Simulation summary

clean Mo(110) surface, full inhibitor layer of CF3COOH (bound by CF3COOH → C2OF3* + O* + ½ H2), supercell area 1.54 nm², surface density 3.9 molecules per nm²
functional: optB88-vdW//r²SCAN+rVV10
remark: r2SCAN+rVV10 missed its lab check on layers' densities and losses; the first product reacted further
mean per-molecule reaction energy (ΔE): -3.58 eV
reaction energy for re-adsorption of the most weakly bound molecule: -2.51 eV

reduced-density amorphous InGaZnO4 (ρ = 4.75 g cm⁻³), Ga atom (bonded to 3 O; to 4 O without the defect; 2.47 Å from the defect) at an O vacancy (charge +2; the missing O was bonded to 1 Ga and 2 Zn; nearest metals Ga at 2.5 Å, Zn at 2.8 Å, Zn at 2.9 Å, In at 3.0 Å and Ga at 3.7 Å)
functional: DFT-r2SCAN
remark: not checked against measurements; a learned potential made the glass; without the cell's charged background, about 0.2 eV higher per unit of positive charge; with the core hole its sign may differ
ΔEB(Ga 1s, initial state) with respect to the pristine-film Ga average: 1.49 eV
Ga 1s BE shift (initial state only, same atom, defective minus pristine): 1.10 eV

the gas-phase reaction AlFI2 → AlFI + I
functional: rev-vdW-DF2//PBE0-D3(BJ)
remark: not checked against measurements
molar reaction enthalpy at 298 K: 306.0 kJ mol⁻¹

SOCl2 adsorbed on the α-quartz SiO2 (0001) surface (9.7 geminal silanols nm⁻²), 0.70 intact molecules per nm²
functional: r²SCAN+rVV10
remark: this method missed its lab check
adsorption energy, defined as E(adsorbate/surface) − E(surface) − E(free adsorbate): -0.39 eV

initially adsorbate-free β-Ga2O3(010) surface in a rearranged configuration, at an adsorbed HBr loading of 5.1/nm², reaction HBr(g) → HBr(surface, split or whole), periodic surface cell, 1.37 nm² in area
functional: rev-vdW-DF2//r²SCAN+rVV10
remark: not checked against measurements; a rebuilt layer, which a real surface needn't reach
ΔEr averaged over coverage from 0 to this value: -2.04 eV
mean differential reaction energy over the coverage step from 2.9 per nm² to this coverage: -1.74 eV

TaH3* → TaH2* + H* on the Si-terminated TaSi2(10-12) surface
functional: rev-vdW-DF2
remark: this method puts whole depositions too far uphill; the surface itself rearranges
ΔE_rxn (species adsorbed separately): -0.09 eV

In-Ta co-doped Pbcn Hf0.5Zr0.5O2 (6.25 cat.% In, 6.25 cat.% Ta), zero stress, one Hf14Zr14In2Ta2O64 special quasirandom structure (SQS)
functional: DFT-PBEsol
remark: not checked against measurements
energy relative to the polar o-phase (Pca2_1): 64.7 meV per formula unit

single S-for-Ni substitution (site depth 0.7 Å) in Ni-terminated δ-Ni2Si(100), S relaxes to an off-site position, axes chosen so that b < a < c
functional: rev-vdW-DF2
remark: run without spin, though it may be magnetic; metastable, as the impurity lies lower away from the site
Δz of S from the topmost clean-surface atoms (positive outward): 0.43 Å
off-center displacement of S: 2.07 Å
shortest S–Si distance: 2.18 Å
shortest S–Ni distance: 2.26 Å
Bader charge on S: -0.83 e
maximum displacement of the host atoms: 0.36 Å

CH3CH(CH3)NC(CH3)N* → CH3CH(CH3)NCCH3* + N* on the Al-terminated θ-CuAl2(001) surface
functional: rev-vdW-DF2
remark: this method missed its lab check
activation barrier relative to the adsorbed reactant: 0.94 eV

isolated system of two neutral scandium atoms, lowest-lying state found, unrestricted orbitals
functional: scalar-relativistic PBE0
remark: unlike r2SCAN's
N↑ − N↓ at 0.9 Å separation: 2
N↑ − N↓ at 1.5 Å separation: 0.00
N↑ − N↓ at 1.6 Å separation: 0.00
N↑ − N↓ at 2 Å separation: 0.00

hydroxylated m-ZrO2(-111) slab carrying 4.5 bridging OH per nm², dicarbonyl(cyclopentadienyl)(ethyl)ruthenium adsorbed, 1.33 nm² of surface per supercell
functional: transition-state theory on HSE06-D3(BJ)//r²SCAN+rVV10
remark: not checked against measurements
Arrhenius activation energy of molecular desorption at 250 °C: 0.93 eV
lg(k_des/s⁻¹), molecular desorption, T = 150 °C: 7.5
lg(k_des/s⁻¹), molecular desorption, T = 250 °C: 9.7
lg(k_des/s⁻¹), molecular desorption, T = 350 °C: 11.1
lg(k_des/s⁻¹), molecular desorption, T = 450 °C: 12.1

Al(CH3CH(CH2)CH3)F2 adsorbed on Al/Ni-terminated NiAl(110)
functional: rev-vdW-DF2
remark: this method missed its lab check
energy of adsorption (negative = exothermic): -1.90 eV
formation energy referenced to solid Al and gas-phase CH4, HF and H2: -2.03 eV

neutral V atom interacting with a neutral Y atom in vacuum, lowest-lying state found, unrestricted orbitals
functional: scalar-relativistic MP2
remark: unlike r2SCAN's
N↑ − N↓ at 0.45 Å separation: 2
N↑ − N↓ at 1.2 Å separation: 2
N↑ − N↓ at 1.3 Å separation: 2
N↑ − N↓ at 2 Å separation: 6
N↑ − N↓ at 2.2 Å separation: 6

amorphous Si3N4 with 4.3 NH2 and 4.3 NH per nm², bis(2,4-dimethylpentadienyl)ruthenium adsorbed on a full inhibitor layer of acetic acid (bound by AcOH + NH2* → C2H3O2* + NH3; 4.3 per nm²), less one molecule per cell,, 1.16 nm² cell
functional: transition-state theory on optB88-vdW//r²SCAN+rVV10
remark: not checked against measurements; one patch of a glass that a learned potential made; the slab has a lower form; with estimated vibrations
Arrhenius activation energy of molecular desorption at 250 °C: 0.97 eV
lg(k_des/s⁻¹), molecular desorption, T = 150 °C: 7.4
lg(k_des/s⁻¹), molecular desorption, T = 250 °C: 9.6
lg(k_des/s⁻¹), molecular desorption, T = 350 °C: 11.1

2H-WS2 [P63/mmc], Er on W's site
functional: r²SCAN+rVV10
Bader charge of the Er atom in charge state 0: 1.66 e
Bader charge of the Er atom in charge state -2: 1.62 e
Bader charge of the Er atom in charge state -3: 1.59 e

4H-SiC, interstitial Co (Co_i), lowest-energy state along the hop path
functional: DFT-PBEsol
remark: the supercell may bias an open shell's anisotropy; not checked against measurements
lowest principal elastic dipole moment at charge +1 and EF = Ev (positive sign: defect expands the lattice): 3.9 eV
elastic dipole P_mid (intermediate eigenvalue, positive for outward expansion of the crystal), charge +1, EF = VBM: 13.3 eV
largest principal value of the elastic dipole tensor in charge state +1 with the Fermi level at the VBM (positive for lattice expansion): 13.3 eV

zinc-blende InP [F-43m, #216], Mg diffusing interstitially, path: the lowest for long-range travel, charge +2
functional: DFT-r2SCAN
remark: this method missed its lab check
migration volume ΔVm = ∂Em/∂P: 2.0 Å³
rate of change of the diffusion barrier with equibiaxial tensile strain in the (001) plane: -8 meV/%
minimum strain derivative of the migration barrier over orientations, uniaxial stress along [110] (tensile strain positive): -14 meV/%
maximum strain derivative of the migration barrier over orientations, uniaxial stress along [110] (tensile strain positive): 7 meV/%

reactant complex of the gas-phase oxidative addition Rh(acac)(CO) + SiH2Cl2 → RhH(SiHCl2)(acac)(CO), singlet; acac: acetylacetonate
functional: ωB97X-D3(BJ)
entropy with respect to the infinitely separated reactants (298 K, 1 bar): -171.2 J/(mol K)
length of the additional Rh-Cl bond between the two reactants: 2.35 Å
Mayer bond order of the extra rhodium–chlorine bond connecting the two reactant fragments: 0.49
length of the additional O-Si bond between the two reactants: 2.25 Å
Mayer bond order of the extra oxygen–silicon bond connecting the two reactant fragments: 0.22
Hirshfeld charge of the first reactant fragment: 0.00 e

fluorinated α-Al2O3(0001), with 10.2 F per nm², reaction Al* + 3 F* + 3 Hhfac(g) → Al vacancy + Al(hfac)3(g) + 3 HF(g) at a top Al atom (originally bonded to 3 F and 3 O), in a rebuilt form of the surface, 1.37 nm² cell
functional: r²SCAN+rVV10
remark: this method missed its lab check on which materials etch; the starting site has a lower form; the surface has many rebuilt forms, and lower ones may exist
overall ΔE per removed atom: 3.18 eV

gaseous AsI
functional: PBE0-D3(BJ)
central-atom-to-ligand As-I distance: 2.486 Å
IAO charge on the central As: 0.04 e
Bader partial charge on the As centre: 0.21 e

near-surface N diffusion into the Al-terminated RuAl(100) slab, N areal density 1.4 nm⁻², from the energetically preferred site in the top 2.15 Å to that 2.15–4.3 Å below the surface
functional: r²SCAN+rVV10 on rescaled rev-vdW-DF2 geometries
remark: not checked against measurements
overall activation barrier Ea (not ZPE-corrected): 1.99 eV

MFM capacitor at V = 0 (film: Pca21 ZrO2 (001), both electrodes: TiN (111) with Ti termination), 4 cation planes thick, rock-salt TiN strained to fit the film, abrupt single-domain model, polarization counted from cubic fluorite, polarity named as it started, at the interface that the polarization points toward
functional: r²SCAN+rVV10
remark: not checked against measurements; the film distorted out of its phase; the film reconstructed here
d_int (last cation plane of the film to first plane of the electrode): 2.63 Å
electrode rumpling (first atomic layer): 0.25 Å
Bader charge per unit area of the electrode half nearer the interface: 5.64 e/nm²
average Bader charge of the film's outermost O atoms: -1.42 e
largest outward offset of the film's O from its terminal cation layer: 1.49 Å

amorphous In-Ga-Zn oxide (In:Ga:Zn = 2:1:3), O atom (bonded to 3 In; to 4 In without the defect; 3.02 Å from the defect) at an O vacancy holding one H (charge -1; as H on metal; the missing O was bonded to 2 In and 2 Zn; nearest metals Zn at 1.9 Å, In at 1.9 Å, Zn at 2.3 Å, In at 2.6 Å and Zn at 3.7 Å)
functional: DFT-r2SCAN
remark: not checked against measurements; a learned potential made the glass; it may ionize in a larger cell; metals trap two of the electrons, and in HSE06 such forms are almost never as stable as charge +1; without the cell's charged background, about 0.2 eV higher per unit of positive charge; with the core hole its sign may differ
ΔEB(O 1s, initial state) with respect to the pristine-film O average: -0.32 eV
O 1s BE shift (initial state only, same atom, defective minus pristine): -0.38 eV

AlN, layered hexagonal, buckling suppressed by constraint, Sc dopant on 16.7% of cation sites, epitaxial constraint: wurtzite-phase (0001), biaxial strain -1%, single quasirandom configuration, Al40Sc8N48
functional: HSE06 on r²SCAN+rVV10 geometries
remark: not checked against measurements
highest occupied level with respect to that of the wurtzite film, using the anions for alignment: 1.68 eV
energy of the lowest unoccupied state measured from the wurtzite film's, with the anions as the common reference: -0.45 eV

hydroxylated (-111) face of monoclinic-phase HfO2 with singly coordinated OH at 2.3 nm⁻² and bridging OH at 2.3 nm⁻², loss peak (mostly the O-H stretch of OH bonded to Hf) in the infrared difference spectrum (after less before, reacting groups only, field normal to the surface, 20 cm-1 line width) of the step OH* + aniline → NHPh* + H2O, computational cell 1.3 nm² in area
functional: r²SCAN+rVV10
remark: not checked against measurements; the product may have lower forms
infrared (IR) absorption intensity lost per simulation cell, as for one line of the same height: 13 km/mol

O atom adsorbed on Rh(111) at a CH2CHCH2 precoverage of 2.0 nm⁻², slab area 1.01 × 10⁻¹⁴ cm² per cell
functional: rev-vdW-DF2
remark: this method missed its lab check on clean surfaces
ΔEf [H2O(g)/H2(g) reference]: 0.17 eV
ΔΔE_ads vs. clean surface (positive = weaker binding): -0.05 eV

polar tetragonal (P4mm) PbTiO3(001) slab between the (001) faces of two short-circuited palladium electrodes, 16 cation planes thick, ending in TiO2 below and PbO above, fcc Pd strained to fit the film, abrupt single-domain model, polarized toward the top interface, at the interface that the polarization points toward
functional: r²SCAN+rVV10
remark: not checked against measurements
areal density of Pb(film)–Pd(electrode) contacts: 6.6 per nm²
d_min(Pb_film–Pd_electrode): 2.59 Å
average length of interfacial contacts between Pb atoms of the film and Pd atoms of the electrode: 2.59 Å

adsorbed Si3H8 on the Si-terminated (011) surface of MnP-type RhSi (axis convention b < a < c)
functional: optB88-vdW//rev-vdW-DF2
remark: the same calculation in rev-vdW-DF2 missed its lab check on binding energies; some starts fell apart, so it may be short-lived
G_ads (harmonic), 10 Pa, 200 °C: 0.53 eV
G_ads (harmonic), 10 Pa, 300 °C: 0.84 eV
G_ads (harmonic), 10 Pa, 400 °C: 1.15 eV

bare TiN(100) vs. amorphous SiO2 (4.1 OH nm⁻²), initial uptake of Hf(NO3)4 with no inhibitor, P_prec = 10 Pa
functional: transition-state theory on optB88-vdW//r²SCAN+rVV10 (no better than guessing on published processes)
remark: r2SCAN+rVV10 missed its lab check on sticking probabilities; first steps on ideal surfaces, not a film's selectivity; one patch of a glass that a learned potential made; the limits are for a further step that takes 1 s or no time; the slab has a lower form; this approach missed its lab check on selectivity; uptake on TiN(100) may be too high
lower-bound estimate of the decadic logarithm of the uptake-rate ratio of TiN(100) to SiO2 at 150 °C: 0.0
upper limit of the base-10 logarithm of the uptake rate on TiN(100) relative to SiO2 at 150 °C: 1.5

amorphous Ga-Zn oxide (Ga:Zn = 1:2), O atom (bonded to 2 Ga and 1 Zn; 2.92 Å from the defect) at an O vacancy holding two H (charge 0; as two H on metals; the missing O was bonded to 2 Ga and 1 Zn; nearest metals Ga at 1.8 Å, Zn at 2.0 Å, Zn at 2.5 Å, Zn at 2.6 Å and Zn at 3.5 Å)
functional: DFT-r2SCAN
remark: not checked against measurements; a learned potential made the glass; includes a lasting rearrangement of the glass; with the core hole its sign may differ
ΔEB(O 1s, initial state) with respect to the pristine-film O average: 0.46 eV
O 1s BE shift (initial state only, same atom, defective minus pristine): 0.00 eV

asymmetric 73° grain boundary (4 -1 -3)/(-2 1 15) in D023 Al3Zr
functional: RPBE
remark: not checked against measurements
grain-boundary energy γGB: 1.1 J/m^2

dissociation of Al(N(CH3)2)Br2* into AlBr2* and N(CH3)2* on Al-terminated Al3Ti(110)
functional: RPBE//rev-vdW-DF2
activation barrier relative to the adsorbed reactant: 0.81 eV
transition-state energy relative to the gas-phase reactant: -0.51 eV